Simulation summary

Formula; System; Theory; Remark; Result
ring cleavage of surface-bound cyclo[C(CH₂C)CHCHCHCH] to give the open-chain species CHCHCHCHCCH₂C* on Ir(100); -; harmonic transition-state theory on RPBE//rev-vdW-DF2; -; "200 °C forward rate constant, log10(k/s⁻¹) 1.3; 300 °C forward rate constant, log10(k/s⁻¹) 3.3; 400 °C forward rate constant, log10(k/s⁻¹) 4.8; log₁₀ of the backward rate constant k_b (s⁻¹) at 300 °C 6.7"
conversion of surface-bound cyclo[C(CHCHO)CHCHCHCH] to cyclo[C(CHCO)CHCHCHCH] by O adatoms, with OH* as co-product, on Rh(100); -; harmonic transition-state theory on RPBE//rev-vdW-DF2; -; "lg(k_f/s⁻¹) at 200 °C, site-normalised, unit coverages 1.6; lg(k_f/s⁻¹) at 300 °C, site-normalised, unit coverages 3.5; lg(k_f/s⁻¹) at 400 °C, site-normalised, unit coverages 4.8; log10 of the reverse rate constant in s⁻¹ at 300 °C, per site at unit coverages 2.6"
the reaction CH3OH* → CH3O* + H* on Ru(0001) precovered with 2.0 CH2CHCHCH2 per nm²; 1.02 nm² cell; harmonic transition-state theory on optB88-vdW//rev-vdW-DF2; the same calculation in rev-vdW-DF2 missed its lab check on clean surfaces' barriers; "200 °C forward rate constant, log10(k/s⁻¹) 8.6; 300 °C forward rate constant, log10(k/s⁻¹) 9.3; 400 °C forward rate constant, log10(k/s⁻¹) 9.9; log10 of the reverse rate constant in s⁻¹ at 300 °C, per site at unit coverages 3.1"